amorphous phase of InGaZnO4 (270 K/ps quench), In atom (bonded to 5 O at 2.05 to 2.24 Å), defect-free, melt-quenched sample 1 by HSE06 on r²SCAN geometries (remark: such values missed their lab check, which had only other elements; a learned potential made the glass) -> nuclear quadrupole interaction constant C_Q(¹¹⁵In) 372 MHz